{"formula": "bare Ru(0001)", "case": "reaction AlMe3 → AlMe2* + Me* (AlMe3 = trimethylaluminium) at a full inhibitor layer of aniline (bound by aniline → C6H6N* + ½ H2; 1.9 per nm²), less one molecule per cell,, 1.57 nm² cell, gas at 10 Pa", "xc": "transition-state theory on r²SCAN+rVV10", "remark": "not checked against measurements; other bonds change too; with estimated vibrations", "log10 of the rate constant of the reverse reaction in s⁻¹ at 250 °C": 10.0, "lg of the reactive collision probability at the surface at 250 °C": 0.0}
{"formula": "pristine TiN(100)", "case": "reaction WF6 → WF5* + F* at a full inhibitor layer of acetylacetone (enol) (bound by Hacac → C5H7O2* + ½ H2; 3.4 per nm²), less one molecule per cell,, cell footprint 1.78 nm², gas pressure set to 10 Pa", "xc": "transition-state theory on rev-vdW-DF2//r²SCAN+rVV10", "remark": "not checked against measurements; from a constrained structure, not a true saddle; the rate leaves out the wait in a deeper state, so may be far too fast; the top may be a constrained point on the way into the layer; with estimated vibrations", "log10 of the rate constant of the reverse reaction in s⁻¹ at 400 °C": -4.9, "lg of the reactive collision probability at the surface at 400 °C": -0.7}
{"formula": "wurtzite-structure (B4) CoO(0001) with 5.7 bridging OH per nm², standing in for the native oxide of cobalt", "case": "reaction MoCl5 → MoCl4* + Cl* at a full inhibitor layer of aniline (bound by aniline + OH* → C6H6N* + H2O; 3.6 per nm²), cell footprint 1.40 nm², gas pressure set to 10 Pa", "xc": "transition-state theory on optB88-vdW//r²SCAN+rVV10", "remark": "not checked against measurements; from a constrained structure, not a true saddle; its electronic state is in doubt; other bonds change too; the rate leaves out the wait in a deeper state, so may be far too fast; the top may be a constrained point on the way into the layer; this method nearly closes the oxide's gap; with estimated vibrations", "log10 of the rate constant of the reverse reaction in s⁻¹ at 400 °C": 2.6}
{"formula": "(3 NH2 + 1 NH3) per 4 top Al atoms on AlN(0001)", "case": "reaction N-H* + Ru(cymene)(chd) → N-Ru(cymene)(chd·H)* (Ru(cymene)(chd) = (1,3-cyclohexadiene)(p-cymene)ruthenium), cell footprint 1.00 nm², gas pressure set to 10 Pa", "xc": "transition-state theory on rev-vdW-DF2//r²SCAN+rVV10", "remark": "this method missed its lab check on sticking probabilities; a higher saddle may lie on the way; a lower path may exist; crowded by its periodic images; includes a surface proton's move; the polar slab has an unscreened field", "log10 of the rate constant of the reverse reaction in s⁻¹ at 250 °C": 6.3}